DFT results

Crystal; Symmetry; Case; Theory; Calculated band gap [eV]
rhombohedral GeSi3; #160; at 3 GPa; GW (G0W0@PBE); 1.0